- TiO₂(B): r²SCAN+U+rVV10 shear modulus 67 GPa, Young's modulus 181 GPa; vs experiment: TiO2 (rutile, P42/mnm): shear modulus 108.1 GPa; TiO2 (tetragonal): Young's modulus 283 GPa
- Pt₆CaNa₃B₂ (P6/mmm, No. 191): r²SCAN net magnetic moment 0.0 μB/atom
- UCsO₃ (Pm-3m, No. 221): r²SCAN largest atomic moment 0.95 μB, magnetisation 0.00 T, lead of parallel spins over the best other order -15 meV per magnetic atom
- La₈O₈NS₂F (P2/m, No. 10): r²SCAN volume 18 Å³/atom